Computed values

r2SCAN+rVV10 gives the reaction Hf(NMe2)4 → C8H23HfN4* + H* (by C-H scission; Hf(NMe2)4 = tetrakis(dimethylamido)hafnium) at a full inhibitor layer of isopropanol (bound by iPrOH → C3H7O* + ½ H2; 3.8 per nm²), less one molecule per cell, on bare (0001) face of ruthenium (1.57 nm² supercell) (remark: the inhibitors move aside, over an unknown barrier) a reacting C-H distance at the transition state of 1.58 Å, a reacting H-Ru distance at the transition state of 1.67 Å and a reacting C-Ru distance at the transition state of 2.35 Å.
r2SCAN+rVV10 gives the reaction HfCp(NMe2)3 → C11H22HfN3* + H* (by C-H scission; HfCp(NMe2)3 = (cyclopentadienyl)tris(dimethylamido)hafnium) at a full inhibitor layer of diethyl sulfide (bound by Et2S → C4H9S* + ½ H2; 2.7 per nm²), less one molecule per cell, on bare (111) face of copper (1.48 nm² supercell) (remark: an unconfirmed saddle) a reacting C-H distance at the transition state of 2.01 Å, a reacting H-Cu distance at the transition state of 1.78 Å and a reacting C-Cu distance at the transition state of 3.03 Å.
r2SCAN+rVV10 gives the reaction MoO2(acac)2 → C10H13MoO6* + H* (by C-H scission; MoO2(acac)2 = bis(acetylacetonato)dioxomolybdenum) at a full inhibitor layer of aniline (bound by aniline → C6H6N* + ½ H2; 2.0 per nm²) on bare W(110) (1.48 nm² cell) a reacting C-H distance at the transition state of 1.73 Å, a reacting H-W distance at the transition state of 2.11 Å and a reacting C-W distance at the transition state of 3.58 Å.